| compound | symmetry | theory | result |
|---|---|---|---|
| K4ZnU3N8 | R-3m | r2SCAN | electrons per atom (filled shells, U 5f) 2.6; band centre from the valence band top (filled shells, U 5f) -1.47 eV; electrons per atom (filled shells, N 2p) 3.9; band centre from the valence band top (filled shells, N 2p) -1.94 eV |
| C6H18Cl4P2W | P2_1/c | r2SCAN+rVV10 | electrons per atom (filled shells, W 5d) 4.5; electrons per atom (filled shells, C 2p) 3.6; band centre from the valence band top (filled shells, C 2p) -5.36 eV; electrons per atom (filled shells, P 3p) 2.9; electrons per atom (filled shells, H 1s) 0.6; band centre from the valence band top (filled shells, H 1s) -5.51 eV |
| K2(HF)4(HF2)F | P2_1/c | r2SCAN | electrons per atom (filled shells, K 3p) 6.0; band centre from the valence band top (filled shells, K 3p) -8.57 eV; electrons per atom (filled shells, H 1s) 0.3; band centre from the valence band top (filled shells, H 1s) -4.82 eV; electrons per atom (filled shells, F 2p) 5.7; band centre from the valence band top (filled shells, F 2p) -1.30 eV |
| potassium tetrathioarsenate (K3AsS4) | Pnma | r2SCAN+rVV10 | electrons per atom (filled shells, K 3p) 6.0; band centre from the valence band top (filled shells, K 3p) -12.83 eV; electrons per atom (filled shells, As 4s) 1.4; band centre from the valence band top (filled shells, As 4s) -12.59 eV; electrons per atom (filled shells, As 4p) 2.8; electrons per atom (filled shells, S 3p) 4.9 |
| CaAl2SiO6 | C2 | r2SCAN | electrons per atom (filled shells, Al 3p) 0.7; band centre from the valence band top (filled shells, Al 3p) -3.91 eV; electrons per atom (filled shells, Si 3p) 0.9; band centre from the valence band top (filled shells, Si 3p) -4.78 eV; electrons per atom (filled shells, O 2p) 5.2; band centre from the valence band top (filled shells, O 2p) -2.78 eV |
| ZnIn2GaSn2 | Ibam | r2SCAN | electrons per atom (filled shells, Sn 5p) 2.8; band centre from the Fermi level (filled shells, Sn 5p) -3.26 eV |
| LaMgSn | P6_3/mmc | r2SCAN | electrons per atom (filled shells, Sn 5p) 3.5; band centre from the Fermi level (filled shells, Sn 5p) -1.99 eV |
| CoMnIO6 | P-31c | r2SCAN+U | electrons per atom (filled shells, Co 3d) 7.1; band centre from the valence band top (filled shells, Co 3d) -2.46 eV; electrons per atom (filled shells, Mn 3d) 5.1; band centre from the valence band top (filled shells, Mn 3d) -1.89 eV; electrons per atom (filled shells, I 5p) 1.4; band centre from the valence band top (filled shells, I 5p) -7.11 eV |
| Bi2ThO4Se | P4/mmm | r2SCAN | electrons per atom (filled shells, Bi 6s) 1.8; band centre from the valence band top (filled shells, Bi 6s) -9.52 eV; electrons per atom (filled shells, Bi 6p) 1.5; band centre from the valence band top (filled shells, Bi 6p) -4.28 eV; electrons per atom (filled shells, Th 6d) 1.3; band centre from the valence band top (filled shells, Th 6d) -4.41 eV |
| CeNbGe3 | P6_3/mmc | r2SCAN | electrons per atom (filled shells, Ge 4s) 1.3; band centre from the Fermi level (filled shells, Ge 4s) -9.05 eV; electrons per atom (filled shells, Ge 4p) 2.7; band centre from the Fermi level (filled shells, Ge 4p) -3.29 eV |
| LiY4Se5 | I4/m | r2SCAN | electrons per atom (filled shells, Y 4d) 2.1; electrons per atom (filled shells, Se 4p) 4.7; band centre from the Fermi level (filled shells, Se 4p) -4.87 eV |
| Mn2Co2RhIrAl2 | P-4m2 | r2SCAN | electrons per atom (filled shells, Ir 5d) 8.2; band centre from the Fermi level (filled shells, Ir 5d) -3.22 eV; electrons per atom (filled shells, Al 3p) 2.5; band centre from the Fermi level (filled shells, Al 3p) -3.62 eV |